Simulation summary

PET-OMat-S (machine-learned potential) gives Sn2MoHfS8 [C2/m] (+1.5% biaxial strain parallel to (010)) a lowest optical-branch frequency at the BZ center (negative for an imaginary mode) of -41.88 cm^-1.